Computed values

According to WC, YSbTeSe [R3m, #160] has a calculated bandgap of 0.0 eV.